DFT results

1. FeCo$_3$Ni$_3$ (space group #176): PBEsol volume 10.5 Å³/atom
2. MgCd$_2$S$_2$Te (space group #156): PBEsol bulk modulus 50 GPa
3. Ba$_2$Pd$_3$AuSn$_4$ (space group #115), neutral B interstitial defect, vs. pure elements, 30 atoms/cell: r²SCAN formation energy 2.45 eV
4. B2 IrAl (space group Pm-3m), Cr substituting for Al, 1 in 16: r²SCAN density of states within about 0.4 eV of the Fermi level 0.259 states/eV per atom, spin polarisation near the Fermi level 37.06 %, net spin moment of the cell 4.255 μB, largest spin moment on one atom 3.252 μB
5. Y$_8$Bi$_3$SbTe$_4$ (space group #166), Br dopant on a Te site (site 1 of 2), 1/8 substitution: optB88-vdW (remark: doubtful: it includes the strain energy of another functional's geometry) substitution energy 0.46 eV
6. BaCa$_2$MgSi$_2$O$_8$ (space group #147): evGW0@PBEsol theoretical widest gap near the Fermi level 7.591 eV, theoretical gap between filled and empty levels 7.591 eV
7. MoWAu$_4$ (space group #38): PBEsol volume 16.3 Å³/atom
8. AuAlS$_2$(101) slab (space group #84), 16.7 Å thick film: PBEsol theoretical smallest direct gap 2.384 eV
9. PtPd6Au2 (space group C2/m), neutral Pd vacancy (next to 1 Au, 8 Pd and 3 Pt), 36-atom cell: r²SCAN density of states within about 0.4 eV of the Fermi level 1.328 states/eV per atom
10. InGa$_7$Se$_5$S$_3$ (space group #1), Te dopant on a S site (site 3 of 3), 1/6 substitution: r2SCAN+rVV10 theoretical widest gap near the Fermi level 1.433 eV, theoretical gap between filled and empty levels 1.433 eV
11. ZrTiNb2N4 (space group P3m1): r²SCAN density of states within about 0.2 eV of the Fermi level 0.331 states/eV per atom
12. SrAgVTe$_3$ (space group #11): r2SCAN+rVV10 (remark: doubtful: it includes the strain energy of another functional's geometry) formation energy -0.87 eV/atom
13. Fe$_8$Co(100) slab (space group #139), 8.4 Å thick film: PBEsol work function 4.08 eV
14. FePt$_4$Pd$_4$ (space group #139): PET-OMat-S (machine-learned potential) formation energy -0.12 eV/atom
15. WReSSe$_3$ (space group #31), isolated sheet, 1L: r2SCAN+D3(BJ) mean distance to the nearest neighbour 2.463 Å, height between the outermost atoms 3.535 Å, lattice constant a 3.220 Å, lattice constant b 5.664 Å
16. YBiO$_2$F$_2$ (space group #115), neutral Y antisite on the Bi site, vs. pure elements, 24 atoms/cell: HSE06 (remark: doubtful: it includes the strain energy of another functional's geometry) formation energy -7.00 eV
17. YRh$_2$B$_2$C(100) slab (space group #139), 3.7 Å thick film: HSEsol (remark: doubtful: it includes the strain energy of another functional's geometry) surface energy 2.14 J/m2
18. Ta$_9$Pd$_{25}$Si$_2$ (space group #71), pair arrangement: intermediate: SevenNet-l3i5 (machine-learned potential) interaction energy of the pair (negative for attraction) -0.152 eV
19. TiSiNbGe$_3$(100) slab (space group #5), 6.4 Å thick film: rev-vdW-DF2 density of states within about 0.2 eV of the Fermi level 0.548 states/eV per atom
20. TiTaNiAu(110) slab (space group #99), 9.0 Å thick film: HISS theoretical band gap 0.00 eV
21. Pt$_2$Ge (space group #157), Na dopant on a Ge site (site 1 of 2), 1/9 substitution: r²SCAN density of states within about 0.4 eV of the Fermi level 0.374 states/eV per atom
22. Ta$_5$WC$_6$ (space group #12), neutral Ta monovacancy (site 3 of 3), 36-atom supercell: MS1 density of states within about 0.4 eV of the Fermi level 0.259 states/eV per atom
23. RbLiZnO$_2$(110) slab (space group #12), 12.7 Å thick film: SevenNet-0 (machine-learned potential) surface energy 0.63 J/m2
24. Nb4TeSe3S4 (space group Pm): r2SCAN+D3(BJ) density of states within about 0.4 eV of the Fermi level 0.696 states/eV per atom